At the r2SCAN meta-GGA level, Ti diffusing interstitially in polar orthorhombic hafnium oxide (2+ charge state, unpaired electrons: 2) (remark: r2SCAN's barrier changed by +0.40 eV from the smaller supercell to the larger, so it may not be converged in the cell's size; If the spin changes on the way, to 0 unpaired electrons, the barrier in r2SCAN could be as low as 2.57 eV; this method missed its lab check) shows a barrier height for migration in the [0 0 1] direction of 2.77 eV.